DFT (r2SCAN) predicts that Zr4Ni3Pd (Pmm2, No. 25) has a permittivity at 633 nm (ε1) of 0.52 and a permittivity at 633 nm (ε2) of 20.

DFT (r2SCAN) predicts that Zr6MoSb2 (P-62m) has a permittivity at 633 nm (ε1) of 1.2 and a permittivity at 633 nm (ε2) of 21.

DFT (r2SCAN) predicts that La8Mg2Al (C2/m, No. 12) has a permittivity at 633 nm (ε1) of -12 and a permittivity at 633 nm (ε2) of 24.

DFT (r2SCAN) predicts that Ni2AuAl (Pmmn, No. 59) has a permittivity at 633 nm (ε1) of -4.0 and a permittivity at 633 nm (ε2) of 18.

DFT (r2SCAN) gives CuAu6Al2 (Fmmm) a permittivity at 633 nm (ε1) of -17 and a permittivity at 633 nm (ε2) of 11.

DFT (r2SCAN) gives MoPd2Cu (P4/mmm, No. 123) a permittivity at 633 nm (ε1) of 0.04 and a permittivity at 633 nm (ε2) of 29.

DFT (r2SCAN) gives Pt5Al2Ge (Pbam, No. 55) a permittivity at 633 nm (ε1) of -1.6 and a permittivity at 633 nm (ε2) of 21.

DFT (r2SCAN) gives HfZrTiZn (P4mm) a permittivity at 633 nm (ε1) of -9.0 and a permittivity at 633 nm (ε2) of 20.

DFT (r2SCAN) gives Pd7SbP2 (I4/mmm, No. 139) a permittivity at 633 nm (ε1) of -3.2 and a permittivity at 633 nm (ε2) of 14.

DFT (r2SCAN) gives Rh3Si7 (Im-3m, No. 229) a permittivity at 633 nm (ε1) of 22 and a permittivity at 633 nm (ε2) of 16.

DFT (r2SCAN) predicts that Mg2Pt5In (Pbam, No. 55) has a permittivity at 633 nm (ε1) of -13 and a permittivity at 633 nm (ε2) of 34.

DFT (r2SCAN) predicts that Zn4Ga2Al3 (P3m1, No. 156) has a permittivity at 633 nm (ε1) of -54 and a permittivity at 633 nm (ε2) of 15.

DFT (r2SCAN) predicts that MgPdZnGa2 (P21/m, No. 11) has a permittivity at 633 nm (ε1) of -6.0 and a permittivity at 633 nm (ε2) of 32.

DFT (r2SCAN) predicts that Ba2Pd6ZnGe (C2/m, No. 12) has a permittivity at 633 nm (ε1) of 3.0 and a permittivity at 633 nm (ε2) of 19.

DFT (r2SCAN) predicts that UScTc2 (P4/mmm) has a permittivity at 633 nm (ε1) of 14 and a permittivity at 633 nm (ε2) of 42.

DFT (r2SCAN) predicts that SrLaAuIn (F-43m) has a permittivity at 633 nm (ε1) of -5.8 and a permittivity at 633 nm (ε2) of 19.